Calculated properties

Q: What does r2SCAN give for a sheet of CrTe2 (+1.6% uniaxial strain along a shortest lattice vector, other dimensions held)?
A: The vacuum work function is 5.50 eV.

Task: estimate the r2SCAN result for an ultrathin sheet of NbZrS$_{2}$Te$_{2}$ (+2.4% biaxial strain in its plane).
Answer: vacuum work function 4.94 eV

Task: estimate the PBE result for an ultrathin sheet of VS$_{2}$.
Answer: vacuum work function 5.90 eV

Q: What does LDA give for a sheet of TiPS4?
A: The vacuum work function is 5.06 eV.

Q: What does WC give for an ultrathin sheet of TiSSe (remark: doubtful)?
A: The vacuum work function is 5.49 eV.

Q: What does PBEsol give for an ultrathin sheet of SnTi$_{2}$TeS$_{2}$Se$_{3}$ (remark: doubtful)?
A: The vacuum work function is 5.45 eV.

Task: estimate the PBEsol result for an ultrathin sheet of WNI (on the lattice of WNBr) (remark: doubtful).
Answer: vacuum work function 5.02 eV

Task: estimate the LDA result for an ultrathin sheet of NbMoS$_{4}$ (+1% biaxial strain in its plane).
Answer: vacuum work function 6.25 eV

Task: estimate the r2SCAN result for an ultrathin sheet of ZrSnSe$_{4}$.
Answer: vacuum work function 6.05 eV

Task: estimate the LDA result for an ultrathin sheet of CoWS$_{2}$Br$_{2}$ (remark: doubtful).
Answer: vacuum work function 5.15 eV

Task: estimate the PBEsol result for a sheet of CoCl2.
Answer: vacuum work function 5.97 eV

Task: estimate the LDA result for a sheet of SnMoSe4 (+2.4% uniaxial strain in its plane, at right angles to a shortest lattice vector).
Answer: vacuum work function 5.42 eV

Task: estimate the WC result for a sheet of Sn2Pt2S4Te3Se (remark: doubtful).
Answer: vacuum work function 4.67 eV

Q: What does PBEsol give for an ultrathin sheet of TaS$_{2}$?
A: The vacuum work function is 5.09 eV.

Q: What does PBEsol give for a sheet of Nb2S3Se?
A: The vacuum work function is 5.95 eV.

Task: estimate the PBE result for a sheet of FePS3.
Answer: vacuum work function 5.17 eV